Calculated properties

crystal & case & method & remark & result \\
\hline
ZrO$_{2}$:Ge (polar orthorhombic, Pca2_1) with Ge on 3.12% of cation sites and 3.12% of O sites vacant, the vacancies uncompensated & relaxed lattice parameters and positions (zero stress), one Zr$_{31}$GeO$_{62}$ SQS, no configurational averaging & r²SCAN+rVV10 & - & effective coordination number of Ge 1.8; average length of bonds to Ge 2.017 angstrom; effective coordination number of Zr 6.5; average length of bonds to Zr 2.139 angstrom; effective coordination number of O 3.3; average length of bonds to O 2.137 angstrom \\
N_O defect in amorphous In$_{2}$O$_{3}$ & charge -1, as a nitride ion, with N bonded to In at 2.05 Å, In at 2.11 Å, In at 2.13 Å & DFT (r2SCAN) & a learned potential made the glass; in a larger cell the conduction band may take its electrons & highest harmonic vibrational frequency of the defect atoms (host fixed) 611 1/cm; atoms-in-molecules (AIM) charge on that nitrogen atom -1.44 e \\
surface reaction CH$_{3}$NH_ads → CH$_{3}$_ads + NH_ads over Rh(111) & - & harmonic transition-state theory on rev-vdW-DF2 & this method missed its lab check on barriers & log10 of the forward rate constant in s⁻¹ at 200 °C -1.4; log10 of the forward rate constant in s⁻¹ at 300 °C 1.2; log10 of the forward rate constant in s⁻¹ at 400 °C 3.0; log10 of the site-normalized backward rate constant in s⁻¹ at unit coverages, 300 °C -2.2 \\
amorphous Ta$_{2}$O$_{5}$ surface with an OH density of 4.7 nm⁻² & reaction O-H* + Ru(tmm)(CO)3 → O-Ru(CO)3(tmm·H)* (Ru(tmm)(CO)3 = tricarbonyl(trimethylenemethane)ruthenium) at a full inhibitor layer of acetylacetone (enol) (bound by Hacac + OH* → C5H7O2* + H2O; 3.1 per nm²), surface cell area 1.27 nm² & r²SCAN+rVV10 & one patch of a glass that a learned potential made; the slab has a lower form & reacting H-C distance at the transition state 1.21 angstrom; reacting Ru-O distance at the transition state 2.97 angstrom; reacting O-H distance at the transition state 1.60 angstrom; reacting Ru-C distance at the transition state 2.47 angstrom \\
polar orthorhombic (Pca21) HfO2 with Be on 6.25% of the cation sites and compensating vacancies on 3.12% of the O sites & stress-free, one quasi-random Hf30Be2O62 cell & DFT-PBEsol & - & mean strain-clamped static permittivity, electronic plus ionic 22.2; clamped static relative permittivity along a (long axis) 19.4; b-axis static k value at fixed strain 23.8; clamped static relative permittivity along the polar axis c 23.5 \\
wurtzite AlN & La-for-Al substitution, neutral defects, 1 × 10²⁰ cm⁻³, 300 K, RTA & PBEsol (partly with r²SCAN force constants) + T-matrix and Boltzmann transport & the same calculation in r2SCAN missed its lab check; from a small supercell, whose images affect the defect strongly & frequency at which the cumulative κ$_{L}$ reaches 50% of its total 6.7 THz; phonon mean free path at 50% cumulative thermal conductivity 47 nm \\
dissociative attachment of a free electron to RhH$_{2}$Cl (gas phase, products RhHCl⁻ and H) & - & r²SCAN-D4//ωB97X-D3(BJ) & not checked against measurements; a species has a lower, rearranged form & thermochemical threshold at 0 K 0.68 eV \\
the gas-phase addition MoOCl4 + BH3 → MoH(BH2O)Cl4 & - & r²SCAN-D4//ωB97X-D3(BJ) & not checked against measurements; a species has a lower, rearranged form & enthalpy change from reactants to products at 298 K -30.3 kJ/mol \\